Simulation summary

We ran DFT (PBE) on a two-dimensional (2D) nanosheet of TiSSe and found that its density of electronic states g(E) within roughly 0.4 eV on either side of the Fermi level is 0.237 states/eV per atom.

We ran AM05 on a Fe_Ti center in VTiCN (R3m, No. 160) (1 in 7) and found that its density of electronic states g(E) within roughly 0.4 eV on either side of the Fermi level is 0.484 states/eV per atom, its spin polarization near the Fermi level is 1.89 %, its net magnetic moment of the simulation cell (spin only) is 2.482 μ_B and its maximum spin magnetic moment on a single atom is 1.875 μ_B.

When Co3Ni2Si10 (P-1, No. 2) is calculated with DFT (PBE), the density of electronic states g(E) within roughly 0.4 eV on either side of the Fermi level is 0.224 states/eV per atom.

We ran DFT (PBE) on a Hg_Al center (site 2 of 3) in InAl3O6 (R3, No. 146) (1 in 12) and found that its net magnetic moment of the simulation cell (spin only) is 1 μ_B and its maximum spin magnetic moment on a single atom is 0.138 μ_B.

When GaAl3PAs3 (010) (Cm, No. 8) (8.0 Å film) is calculated with PBEsol+D3(BJ) (remark: doubtful: it includes the strain energy of another functional's geometry), the surface energy is 1.08 J m⁻².

We ran DFT (PBE) on In substituting for Hg (next to 4 S) in Cd3Hg2S4Se (R3m) (12.5% In) and found that its theoretical ε(lowest unoccupied) − ε(highest occupied) is 0.000 eV.

We ran DFT (PBEsol) on a neutral Vac_In center in Sc3In2N5 (C2/m, No. 12) (30-atom cell) and found that its average outward displacement of the defect's nearest neighbors is 0.119 Å and its maximum host-atom displacement Δr_max is 0.150 Å.

When a (110) film of InSb (about 9 Å thick, with As for the outermost Sb) is calculated with DFT-LDA, the electron affinity (EA) is 4.33 eV.

We ran DFT-LDA on a neutral Ge_As center in Ge3As4 (P-43m, No. 215) (28-atom cell, Ge-rich) and found that its formation energy is 0.67 eV.

When a sheet of BiSb3Se3Te3 (Cm) (1 layer) is calculated with LAK (remark: doubtful), the electron affinity (EA) is 3.90 eV.

When a two-dimensional (2D) nanosheet of rhombohedral MoS2 (1 layer) is calculated with rVV10, the mean nearest-neighbor separation is 2.435 Å, the vertical height h between the lowest and highest atoms is 3.155 Å and the a-axis length is 3.211 Å.

We ran TPSS on the (11-20) surface of GaAl4Sb5 (R3m) (8.7 Å film) (remark: doubtful: it includes the strain energy of another functional's geometry) and found that its surface energy is 0.52 J m⁻².

When Ti3Cr2MoN6 (P-6) is calculated with DFT (PBEsol), the total magnetic moment per atom is 0.04 μ_B/atom.

We ran DFT (PBE) on TaSTe (001) (F-43m, No. 216) (16.0 Å film) and found that its surface energy is 0.24 J m⁻².

We ran r2SCAN+rVV10 on a neutral Vac_P center in a sheet of Cu2WP2Cl2 (28-atom cell) and found that its net magnetic moment of the simulation cell (spin only) is 1 μ_B and its maximum spin magnetic moment on a single atom is 0.306 μ_B.

When Sn4P3 (10-11) (R-3m, No. 166) (3.5 Å film) is calculated with PBE+D3, the theoretical band gap is 0.00 eV.

We ran DFT-LDA on AlCu (11-20) (P-6m2, No. 187) (8.4 Å film) and found that its density of electronic states g(E) within roughly 0.2 eV on either side of the Fermi level is 0.341 states/eV per atom.

When TiSe (100) (Pnma, No. 62) (12.8 Å film) is calculated with PET-OMAD-S (machine-learned potential), the surface energy is 1.47 J m⁻².

We ran HSE06+D3(BJ) on Al2NP (11-20) (R3m, No. 160) (8.6 Å film) and found that its electron affinity (EA) is 4.00 eV.

We ran WC on HgMg3S3Se (11-20) (P3m1, No. 156) (10.3 Å film) (remark: doubtful: it includes the strain energy of another functional's geometry) and found that its surface energy is 0.53 J m⁻².

We ran PET-OMat-S (machine-learned potential) on Al4PN2As (Amm2, No. 38) and found that its cell volume per atom is 15.5 Å³ per atom.

We ran DFT (PBE) on a Cd_Cu center (site 1 of 2) in permingeatite (Cu3SbSe4) (16.7% Cd) and found that its a-axis length is 5.837 Å, its cell parameter along the c axis is 11.59 Å, its ⟨d_NN⟩ (dopant site, 4-fold coordination) is 2.672 Å and its volumetric strain based on volume per atom is 5.222 %.

When In2AlNP2 (P3m1) is calculated with PET-OMat-S (machine-learned potential), the cell volume per atom is 21.0 Å³ per atom.

When a neutral N vacancy (site 2 of 8) in Mg3ZnSi4N8 (P1) (32-atom cell, from the pure elements) is calculated with MACE-MPA-0+D3(BJ) (machine-learned potential), the formation energy is 4.71 eV.

When the (110) surface of TaAs (I41md) (4.9 Å film) is calculated with rSCAN (remark: doubtful: it includes the strain energy of another functional's geometry), the surface energy is 1.59 J m⁻².

We ran DFT (PBEsol) on YSc2N3 (P-3m1, No. 164) and found that its a-axis length is 3.253 Å, its cell parameter along the c axis is 7.967 Å, its mass density is 5.023 g/cm^3, its mean nearest-neighbor separation is 2.285 Å and its minimum nearest-neighbour distance is 2.267 Å.

We ran DFT-LDA on a two-dimensional (2D) nanosheet of B2CSe (R3m, No. 160) (4 layers) and found that its ionization energy is 4.14 eV.

When WHf2VO8 (C222, No. 21) is calculated with TPSS, the theoretical band gap is 0.00 eV.

When a La_Zr center (4-fold site) in HfZr2TiO8 (I-4, No. 82) (1 in 8) is calculated with DFT (PBEsol) (remark: doubtful), the substitution energy E_sub is 2.89 eV.

We ran r2SCAN meta-GGA on LaB12 (Fm-3m, No. 225) and found that its theoretical band gap is 0.00 eV.

We ran DFT (PBEsol) on an As_Si center (site 3 of 4) in Pt3PdSi4 (Pm, No. 6) (1 in 16) and found that its a-axis length is 5.592 Å, its unit-cell parameter b is 3.592 Å, its cell parameter along the c axis is 5.958 Å, its ⟨d_NN⟩ (dopant site, 8-fold coordination) is 2.669 Å and its volumetric strain based on volume per atom is 1.061 %.

We ran DFT (PBEsol) on HfZrC2 (P4/mmm, No. 123) and found that its density of electronic states g(E) within roughly 0.4 eV on either side of the Fermi level is 0.149 states/eV per atom.